formula & space group & case & method & remark & result \\
\hline
orthorhombic Rb$_{4}$Zn$_{2}$PbSn & Amm2 & neutral Sn vacancy, periodic cell with 32 atoms & SOGGA & doubtful: the moment doesn't fit the electron count, so bands are partly filled on this k-mesh & calculated HOMO-LUMO gap 0.000 eV \\
cubic CaIn$_{5}$O$_{8}$ & F$\bar{4}$3m & Sn-on-In substitution (4-fold site), on 1 of 20 sublattice sites & DFT (r2SCAN) & doubtful & substitution energy 0.6 eV \\